Calculated properties

DFT-PBEsol run on WRu3 in P63/mmc finished: N(E) within ~0.2 eV of E_F = 1.034 states/eV per atom
r2SCAN+SOC run on AlRuGa in #63 (remark: doubtful: the average over energy may be far from the value at the Fermi level itself, and can even change the other way) finished: N(E) within ~0.2 eV of E_F = 0.159 states/eV per atom
r2SCAN+rVV10 run on L12 TiPd3 in Pm-3m, -1.5% biaxial strain in the (111) plane (remark: doubtful: the average over energy may be far from the value at the Fermi level itself, and can even change the other way) finished: N(E) within ~0.2 eV of E_F = 0.459 states/eV per atom
DFT-r2SCAN run on Sc3Ru3Ge2Si in P-62m finished: N(E) within ~0.2 eV of E_F = 0.244 states/eV per atom